## LaPd4Ga2Al (R-3m)
DFT-r2SCAN results
density of states at the Fermi level: 0.50 per eV per atom

## orthorhombic AlIn$_2$PdRh$_2$Zr$_3$ (No. 38)
DFT-r2SCAN results
density of states at the Fermi level: 0.47 per eV per atom

## tetragonal Ba$_2$Bi$_2$La$_2$P (No. 139)
r²SCAN+rVV10 results
density of states at the Fermi level: 0.64 per eV per atom

## orthorhombic AsCaGa (No. 62)
DFT-r2SCAN results
density of states at the Fermi level: 0.075 per eV per atom

## Au2HfIn (Fm-3m)
DFT-r2SCAN results
density of states at the Fermi level: 0.27 per eV per atom

## monoclinic Pd$_2$SeTe$_2$ (No. 11)
DFT-r2SCAN results
density of states at the Fermi level: 0.47 per eV per atom

## tetragonal Ga$_2$Pt$_2$Y (No. 129)
DFT-r2SCAN results
density of states at the Fermi level: 0.48 per eV per atom

## orthorhombic PRuY (No. 62)
DFT-r2SCAN results
density of states at the Fermi level: 0.38 per eV per atom

## tetragonal MgNi$_2$Ti$_2$ (No. 127)
DFT-r2SCAN results
density of states at the Fermi level: 0.59 per eV per atom

## Mg3RhGa3 (C2/m)
DFT-r2SCAN results
density of states at the Fermi level: 0.34 per eV per atom

## tetragonal Rh$_4$Sc$_5$Y (No. 123)
DFT-r2SCAN results
density of states at the Fermi level: 0.68 per eV per atom

## Pr2InGe2 (P4/mbm, No. 127)
DFT-r2SCAN results
density of states at the Fermi level: 0.41 per eV per atom